- rhombohedral PtCdSr3O6 in R-3c: DFT (r2SCAN) 4d orbital population per Cd atom (occupied states) 9.9, barycentre of the filled part of the Cd 4d band referenced to the valence band edge E_v -7.44 eV, 5d orbital population per Pt atom (occupied states) 7.6, barycentre of the filled part of the Pt 5d band referenced to the valence band edge E_v -3.74 eV, 2p orbital population per O atom (occupied states) 5.2, barycentre of the filled part of the O 2p band referenced to the valence band edge E_v -2.64 eV
- rhombohedral Y3CeNa4S8 in R-3m: DFT (r2SCAN) electron effective mass for density of states calculations 0.84 m0, N_C (300 K) 1.9e+19 cm^-3, separation between the lowest conduction band and the next one of the same spin 0.00 eV, ΔE from CBM to opposite-spin CBM 0.04 eV, hole DOS mass m_dh 19 m0, N_v at 300 K 2e+21 cm^-3
- La2OSe2 in Cmc21: r2SCAN with spin–orbit coupling spin splitting ΔE_VB 0.00 meV, spin-splitting coefficient α_VB 0.16 eV Å, conduction band spin-splitting energy 0.00 meV
- NaEuAsS4 in Ama2: r2SCAN+U mean Eu spin magnetic moment including the spin polarization it induces 6.98 Bohr magnetons